Computed values

Compound  Space group  Case  Theory  Remark  Surface energy γ [J/m2]
MgMnCu2S4 (100)  I-42m  slab thickness = 13.3 Å  r2SCAN+rVV10  doubtful: it includes the strain energy of another functional's geometry  0.90
VTaO4  P21/c  (010) surface, 4.7 Å film  MACE-MPA-0 (machine-learned potential)  -  1.03
PtNiAl3  P3m1  (11-20) surface, 6.2 Å film  DFT-r2SCAN  -  1.70
Zr3MnAl3Si2 (10-10)  P-62m  slab thickness = 11.4 Å  r2SCAN+rVV10  -  1.88
AgCu8 (0001)  R-3  slab thickness = 18.8 Å  DFT-HSE06  doubtful: it includes the strain energy of another functional's geometry  1.32
TaGa2Al (100)  I4/mmm  slab thickness = 15.2 Å  optB88-vdW  doubtful: it includes the strain energy of another functional's geometry  1.55
Sc4Rh5In (110)  P4/mmm  slab thickness = 9.1 Å  vdW-DF2  doubtful: it includes the strain energy of another functional's geometry  1.13
ZnTa2O6 (100)  Imm2  slab thickness = 8.4 Å  DFT-HSE06  -  1.06
Al3B2P4As  Cm  (010) surface, 7.1 Å film  DFT-r2SCAN  doubtful: the cell isn't fully relaxed  0.91
Hf4SbAs2P  P-6m2  (11-20) surface, 5.6 Å film  DFT-r2SCAN  -  1.51
Ca2LaZn3 (110)  P4/mmm  slab thickness = 10.2 Å  WC  doubtful: it includes the strain energy of another functional's geometry  0.95
VTa2NbC4  R3m  (11-20) surface, 7.7 Å film  DFT-PBEsol  -  3.53